Computed values

Formula  Case  Method  Remark  Oxygen K-edge photoabsorption onset (defined by σ reaching 0.25 Mb) [eV]  Normalized first moment of the O K-edge XAS spectrum over 528–548 eV [eV]  Oxygen K-shell absorption peak energy E$_p$ (only peak) [eV]
amorphous InGaZnO$_4$ cooled from the melt at 270 K/ps  O atom (neighbours Ga at 1.83 Å (which has 4 O), Ga at 1.93 Å (5 O), Zn at 1.95 Å (4 O)), quenched, defect-free, sample ID 4, 1 eV broadening applied, energy calibrant: measured ZnO peak  LAK with a full core hole on r²SCAN geometries  such values missed their lab check; a learned potential made the glass  532.55  538.44  535.1